[DFT-r2SCAN] NaLi2TaO4 (I-42m): electron density of states mass = 0.90 m_e, effective density of conduction states at 300 K = 2.1e+19 per cm³, distance to the next conduction band = 0.99 eV, hole mass = 4.1 m_e, hole density of states mass = 4.3 m_e, effective density of valence states at 300 K = 2.2e+20 per cm³